Computed values

bare Co(0001), Cl atom (bonded to 3 Co of the surface; one of 2 alike) of reacted SOCl2 (split into S (on Co), O (on Co) and 2 × Cl (on Co)), coverage 1.19 per nm² by r²SCAN ΔSCF on r²SCAN+rVV10 geometries (remark: not checked against measurements; other products may be lower) -> BE(Cl 2p3/2) + Φ(adsorbate-free surface) − BE(Cl 2p3/2, Cl bonded to S in SOCl$_2$ gas) -2.81 eV, Cl 2p3/2 BE shift, initial-state part (adsorbate-free surface WF added, reference: Cl bonded to S in gas-phase SOCl$_2$) -0.02 eV, electronic relaxation part of the work-function-corrected chlorine 2p3/2 XPS shift vs. Cl attached to S in SOCl$_2$ vapour (Φ of the adsorbate-free surface added) -2.79 eV
Si(100)-(2×1) with the dangling bond of every dimer atom saturated by one Br, Cl atom (in Cl2MoO2; bonded to Mo; one of 2 alike) of reacted MoO2Cl2 (turned into BrCl2MoO2 (with Br from the slab, on Si)), coverage 0.85 per nm² by r²SCAN ΔSCF on r²SCAN+rVV10 geometries (remark: not checked against measurements; other products may be lower; less sure, as electrons probably drifted into a level that the hole pulls down) -> Cl 2p3/2 binding energy shift relative to Cl bonded to Mo in gas-phase MoO$_2$Cl$_2$ -3.08 eV, final-state contribution to the Cl 2p3/2 core-level shift relative to Cl bonded to Mo in gas-phase MoO$_2$Cl$_2$ -2.34 eV
bare Pd(111), Cl atom (bonded to 3 Pd of the surface; one of 2 alike) of reacted Cl2 (split into 2 × Cl (on Pd)), coverage 0.95 per nm² by RPBE ΔSCF on r²SCAN+rVV10 geometries (remark: not checked against measurements; other products may be lower) -> Cl 2p3/2 XPS BE shift (ref. Cl bonded to Cl in Cl$_2$ gas, adsorbate-free surface WF added) -4.64 eV
O-covered Ir(111) (0.25 ML, fcc sites, 2×2), Cl atom (bonded to Ta, and to Ir of the surface; one of 2 alike) of intact adsorbed TaCl5, coverage 0.98 per nm² by PBEsol ΔSCF on r²SCAN+rVV10 geometries (remark: not checked against measurements; at best metastable, as a reacted form is lower; a bond of the surface opens) -> ΔE$_B$(Cl 2p3/2) + Φ(adsorbate-free surface), relative to the average over 5 Cl bonded to Ta in gaseous TaCl$_5$ -2.23 eV
GaN(0001), with OH on three in four of the top Ga atoms and H2O on the rest, Cl atom (bonded to Ga of the surface; accepting an H bond from O) of reacted SiMe3Cl (split into C3H10OSi (with OH from the slab, with no bond to the surface) and Cl (on Ga)), coverage 0.95 per nm² by HSE06 ΔSCF on r²SCAN+rVV10 geometries (remark: not checked against measurements; the slab has an unscreened polarization field; the surface is metastable, as it has a lower form; other products may be lower) -> Cl 2p3/2 XPS chemical shift from Cl bound to Si in gas-phase chlorotrimethylsilane (TMSCl) -1.76 eV
HfO$_2$(001) (monoclinic, clean surface), Cl atom (in Cl4Ta; bonded to Ta, and to Hf of the surface; one of 2 alike) of reacted TaCl5 (split into Cl4Ta (on Hf and O) and Cl (on Hf)), coverage 0.95 per nm² by PBEsol ΔSCF on r²SCAN+rVV10 geometries (remark: not checked against measurements; the surface is metastable, as it has a lower form; other products may be lower) -> Cl 2p3/2 chemical shift referenced to gas-phase TaCl$_5$, mean of 5 Cl bonded to Ta -1.31 eV
clean Cu(111), Cl atom (bonded to Al; Cl-Al 2.18 Å) of intact adsorbed Al2Cl6, coverage 1.14 per nm² by r²SCAN ΔSCF on r²SCAN+rVV10 geometries (remark: not checked against measurements; partly dissociated, with a bond stretched by over 18%; at best metastable, as a reacted form is lower) -> BE(Cl 2p3/2) + Φ(adsorbate-free surface) − BE(Cl 2p3/2, Cl bonded to Al in Al$_2$Cl$_6$ gas) -2.87 eV, Cl 2p3/2 BE shift, initial-state part (adsorbate-free surface WF added, reference: Cl bonded to Al in gas-phase Al$_2$Cl$_6$) -0.24 eV, electronic relaxation part of the work-function-corrected chlorine 2p3/2 XPS shift vs. Cl attached to Al in Al$_2$Cl$_6$ vapour (Φ of the adsorbate-free surface added) -2.63 eV
gaseous trichlorooxovanadium (VOCl3), Cl atom (bonded to V; one of 3 alike), isolated molecule by all-electron r²SCAN ΔSCF on r²SCAN+rVV10 geometries (remark: its lab check passed, but lacked some of these elements) -> Cl 2p3/2 binding energy shift relative to Cl bonded to H in gas-phase HCl -1.14 eV
bare, unpassivated (111) Cu$_2$O, Cl atom (in Cl2HSi; bonded to Si) of reacted SiHCl3 (split into Cl2HSi (on Cu and O) and Cl (on Cu)), coverage 0.81 per nm² by HSE06 ΔSCF on r²SCAN+rVV10 geometries (remark: not checked against measurements; another termination may be more stable; the surface is metastable, as it has a lower form; includes a rearrangement of the slab; other products may be lower; less sure, as electrons probably drifted into a level that the hole pulls down) -> Cl 2p3/2 binding energy shift relative to Cl bonded to Si in gas-phase SiHCl$_3$ -0.92 eV
hydroxylated bixbyite In2O3(111), with 3.4 bridging OH per nm², Cl atom (in Cl5Si2; bonded to Si; accepting an H bond from O) of the adsorbed product of the step O-H* + Si2Cl6 → O-Si(SiCl3)Cl2* + HCl (SiCl3 = trichlorosilyl), coverage 0.56 per nm² by PBEsol ΔSCF on r²SCAN+rVV10 geometries (remark: not checked against measurements; the product may have lower forms) -> Cl 2p3/2 binding energy shift relative to Cl bonded to Si in gas-phase Si$_2$Cl$_6$ -3.74 eV
α-cristobalite SiO2(101) with 4.9 Cl per nm², Cl atom (in CH3AlCl; bonded to Al) of reacted AlMe2Cl (split into CH3AlCl2 (with Cl from the slab, on Cl) and CH3 (on Si)), coverage 0.61 per nm² by HSE06 ΔSCF on r²SCAN+rVV10 geometries (remark: not checked against measurements; other products may be lower) -> Cl 2p3/2 CLS relative to Cl bonded to Al in gas-phase dimethylaluminium chloride -0.65 eV
bare (010) β-Ga$_2$O$_3$, Cl atom (bonded to 2 Ga of the surface; one of 2 alike) of reacted Si2Cl6 (split into Cl4Si2 (on O) and 2 × Cl (on Ga)), coverage 0.73 per nm² by PBEsol ΔSCF on r²SCAN+rVV10 geometries (remark: not checked against measurements; the surface is metastable, as it has a lower form; other products may be lower) -> Cl 2p3/2 binding energy shift relative to Cl bonded to Si in gas-phase Si$_2$Cl$_6$ -1.16 eV
hydroxylated anatase TiO$_2$(001) slab with 4.7 terminally bound OH per nm² of surface, Cl atom (bonded to Si, and to Ti of the surface; one of 2 alike) of intact adsorbed SiCl4, coverage 0.78 per nm² by r²SCAN ΔSCF on r²SCAN+rVV10 geometries (remark: not checked against measurements; the real surface's full reconstruction is left out) -> Cl 2p3/2 binding energy shift relative to Cl bonded to Si in gas-phase SiCl$_4$ -2.02 eV, initial-state component of the Cl 2p3/2 binding energy shift with respect to Cl bound to Si in gaseous SiCl$_4$ -0.25 eV, final-state contribution to the Cl 2p3/2 core-level shift relative to Cl bonded to Si in gas-phase SiCl$_4$ -1.77 eV
bare C54-TiSi2(001), Cl atom (bonded to Ti of the surface; Cl-surface Ti 2.31 Å; one of 2 alike) of reacted GeCl4 (split into Ge (on Si) and 4 × Cl (on Ti)), coverage 0.64 per nm² by RPBE ΔSCF on r²SCAN+rVV10 geometries (remark: not checked against measurements; the thin slab distorts; the surface is metastable, as it has a lower form; other products may be lower) -> BE(Cl 2p3/2) + Φ(adsorbate-free surface) − BE(Cl 2p3/2, Cl bonded to Ge in GeCl$_4$ gas) -4.45 eV
bare θ-TaN(0001), ending in Ta, Cl atom (bonded to 3 Ta of the surface; one of 2 alike) of reacted HfCl4 (split into Cl2Hf (on Ta) and 2 × Cl (on Ta)), coverage 1.12 per nm² by RPBE ΔSCF on r²SCAN+rVV10 geometries (remark: not checked against measurements; the surface is metastable, as it has a lower form; other products may be lower) -> BE(Cl 2p3/2) + Φ(adsorbate-free surface) − BE(Cl 2p3/2, Cl bonded to Hf in HfCl$_4$ gas) -0.79 eV
bare Rh(111), Cl atom (in Cl4Ta; bonded to Ta, and to Rh of the surface; one of 3 alike) of the adsorbed product of the step TaCl5 → TaCl4* + Cl*, coverage 1.01 per nm² by r²SCAN ΔSCF on r²SCAN+rVV10 geometries (remark: not checked against measurements; the product may have lower forms) -> ΔE$_B$(Cl 2p3/2) + Φ(adsorbate-free surface), relative to the average over 5 Cl bonded to Ta in gaseous TaCl$_5$ -2.25 eV, initial-state part of the Cl 2p3/2 shift (relative to Cl bonded to Ta in gaseous TaCl5, a mean over 5 such atoms, after adding the adsorbate-free surface's work function) 0.28 eV, final-state (screening) part of the Cl 2p3/2 shift (relative to Cl bonded to Ta in gaseous TaCl5, a mean over 5 such atoms, after adding the adsorbate-free surface's work function) -2.53 eV
Ru(0001) with a quarter monolayer of atomic oxygen adsorbed at hcp hollows in a (2×2) arrangement, Cl atom (bonded to Nb, and to Ru of the surface; one of 2 alike) of intact adsorbed NbCl5, coverage 0.99 per nm² by RPBE ΔSCF on r²SCAN+rVV10 geometries (remark: not checked against measurements) -> ΔE$_B$(Cl 2p3/2) + Φ(adsorbate-free surface), relative to the average over 5 Cl bonded to Nb in gaseous NbCl$_5$ -2.14 eV
bare Ta(110), Cl atom (bonded to 3 Ta of the surface; one of 2 alike) of reacted SiH2Cl2 (split into SiH (on Ta), H (on Ta) and 2 × Cl (on Ta)), coverage 0.81 per nm² by r²SCAN ΔSCF on r²SCAN+rVV10 geometries (remark: not checked against measurements; other products may be lower) -> BE(Cl 2p3/2) + Φ(adsorbate-free surface) − BE(Cl 2p3/2, Cl bonded to Si in SiH$_2$Cl$_2$ gas) -2.08 eV, Cl 2p3/2 BE shift, initial-state part (adsorbate-free surface WF added, reference: Cl bonded to Si in gas-phase SiH$_2$Cl$_2$) 1.22 eV, electronic relaxation part of the work-function-corrected chlorine 2p3/2 XPS shift vs. Cl attached to Si in SiH$_2$Cl$_2$ vapour (Φ of the adsorbate-free surface added) -3.30 eV
TiN(111), with a full layer of O in the places of the next N, and H on one O in three, Cl atom (in Cl3Ti; bonded to Ti; one of 3 alike) of the adsorbed product of the step O-H* + TiCl4 → O-TiCl3* + HCl, coverage 1.08 per nm² by PBEsol ΔSCF on r²SCAN+rVV10 geometries (remark: not checked against measurements; an idealized termination; the product may have lower forms) -> BE(Cl 2p3/2) + Φ(adsorbate-free surface) − BE(Cl 2p3/2, Cl bonded to Ti in TiCl$_4$ gas) -4.52 eV
bare, unpassivated (110) InP, Cl atom (in Cl5Si2; bonded to Si; one of 5 alike) of reacted Si2Cl6 (split into Cl5Si2 (on P) and Cl (on In)), coverage 0.68 per nm² by r²SCAN ΔSCF on r²SCAN+rVV10 geometries (remark: not checked against measurements; other products may be lower) -> Cl 2p3/2 binding energy shift relative to Cl bonded to Si in gas-phase Si$_2$Cl$_6$ -1.54 eV, initial-state component of the Cl 2p3/2 binding energy shift with respect to Cl bound to Si in gaseous Si$_2$Cl$_6$ 0.02 eV, final-state contribution to the Cl 2p3/2 core-level shift relative to Cl bonded to Si in gas-phase Si$_2$Cl$_6$ -1.56 eV
Al$_2$O$_3$ (amorphous, bare surface), Cl atom (bonded to B) of intact adsorbed BCl3, coverage 0.90 per nm² by PBEsol ΔSCF on r²SCAN+rVV10 geometries (remark: not checked against measurements; one small patch, and a learned potential made the glass; at best metastable, as a reacted form is lower; a bond of the surface opens) -> Cl 2p3/2 binding energy shift relative to Cl bonded to B in gas-phase BCl$_3$ -1.71 eV
AlN(0001), with three F for every four top Al atoms, Cl atom (bonded to Al, and to Al of the surface; Cl-Al 2.39 Å, Cl-surface Al 2.24 Å) of intact adsorbed AlCl3, coverage 1.00 per nm² by r²SCAN ΔSCF on r²SCAN+rVV10 geometries (remark: not checked against measurements; the slab has an unscreened polarization field; partly dissociated, with a bond stretched by over 18%; at best metastable, as a reacted form is lower; a bond of the surface opens) -> Cl 2p3/2 binding energy shift relative to Cl bonded to Al in gas-phase AlCl$_3$ -0.74 eV, initial-state component of the Cl 2p3/2 binding energy shift with respect to Cl bound to Al in gaseous AlCl$_3$ 0.68 eV, final-state contribution to the Cl 2p3/2 core-level shift relative to Cl bonded to Al in gas-phase AlCl$_3$ -1.42 eV
OH-terminated m-ZrO$_2$($\bar{1}$11) (4.5 bridging OH nm⁻²), Cl atom (bonded to B; accepting an H bond from O) of intact adsorbed BCl3, coverage 0.75 per nm² by HSE06 ΔSCF on r²SCAN+rVV10 geometries (remark: not checked against measurements; a bond of the surface opens) -> Cl 2p3/2 binding energy shift relative to Cl bonded to B in gas-phase BCl$_3$ -2.54 eV
clean W(110), Cl atom (bonded to Si, and to W of the surface) of intact adsorbed SiH2Cl2, coverage 0.88 per nm² by RPBE ΔSCF on r²SCAN+rVV10 geometries (remark: not checked against measurements; at best metastable, as a reacted form is lower) -> BE(Cl 2p3/2) + Φ(adsorbate-free surface) − BE(Cl 2p3/2, Cl bonded to Si in SiH$_2$Cl$_2$ gas) -2.76 eV
fluorinated wurtzite ZnO(10-10), with 11.9 F per nm², Cl atom (in Cl4Ta; bonded to Ta; one of 2 alike) of reacted TaCl5 (split into Cl4Ta (on F, O and Zn) and Cl (on Zn)), coverage 0.75 per nm² by PBEsol ΔSCF on r²SCAN+rVV10 geometries (remark: not checked against measurements; the surface is metastable, as it has a lower form; other products may be lower) -> Cl 2p3/2 chemical shift referenced to gas-phase TaCl$_5$, mean of 5 Cl bonded to Ta -0.35 eV
clean Al(111), Cl atom (bonded to W, and to Al of the surface; one of 4 alike) of intact adsorbed WCl5, coverage 0.91 per nm² by RPBE ΔSCF on r²SCAN+rVV10 geometries (remark: not checked against measurements; may be in another magnetic state) -> BE(Cl 2p3/2) + Φ(adsorbate-free surface) − BE(Cl 2p3/2, Cl bonded to H in HCl gas) -4.93 eV